Compound & Space group & System & Functional & Remark & Enthalpy relative to the CsCl type structure [meV/atom] \\
\hline
CuAu-I-type PtMn & - & 10 GPa, Cmmm starting geometry & PBEsol & doubtful & -48.06 \\
rhombohedral ordered Mg0.5Zn0.5 & R-3m & P = 5 GPa & r2SCAN+D3(BJ) & doubtful: it includes the strain energy of another functional's geometry & 129.8 \\
tetragonal CoFe & - & P = 7.5 GPa & PBE+D2 & doubtful: it includes the strain energy of another functional's geometry & 0.090 \\